Calculated properties

Calculations on the band of the bend of NH bonded to three Al (the highest in wavenumber of 4 such; one mode per cell) at the reacting site after the step N-H* + HfCl4 → N-HfCl3* + HCl on NH2/H-terminated AlN(10-10) (one NH2 on each surface Al, one H on each surface N) (simulation cell of 0.9 nm²) with rev-vdW-DF2 (remark: not checked against measurements; the product may have lower forms) yield an infrared intensity per cell for polarization perpendicular to the surface of 0.1 km/mol.
Calculations on the band of the rock of NH2 bonded to Si (the 2nd highest in wavenumber of 3 such; one mode per cell) at the reacting site after the step N-H* + Hf(NEtMe)4 → N-Hf(NEtMe)3* + HNEtMe on (0001) surface of β-Si3N4 bearing 6.0 NH2 and 6.0 NH per square nanometer (simulation cell of 1.5 nm²) with r2SCAN+rVV10 (remark: not checked against measurements; the product may have lower forms) yield an infrared intensity per cell for polarization perpendicular to the surface of 4.7 km/mol.
With PBEsol, we obtain for the band of the antisymmetric Si-H stretch of SiH3 bonded to Ge (2 modes per cell) at the reacting site after the step SiH4(g) → SiH3* + H* (at the two atoms of one dimer (bare Ge and bare Ge)) on otherwise Cl-passivated Ge(001)-(2×1) surface (simulation cell of 2.6 nm²) (remark: not checked against measurements; the product may have lower forms; rough, from few k-points) a per-cell infrared absorption intensity summed over x and y in the surface plane of 84 km/mol.
Calculations on the band of the O-H stretch of weakly hydrogen-bonded OH bonded to Si (the higher in wavenumber of 2 such; 2 modes per cell) at the reacting site before the step O-SiMe3* + MoO2Cl2 → O-MoO2Cl* + SiMe3Cl (earlier: SiMe3(NMe2) binds at O-H and loses NMe2 as HNMe2) on OH-terminated α-cristobalite SiO2(101) with 4.9 single Si-OH groups per nm² (simulation cell of 1.6 nm²) with PBEsol (remark: not checked against measurements) yield an infrared intensity per cell for polarization perpendicular to the surface of 0.4 km/mol.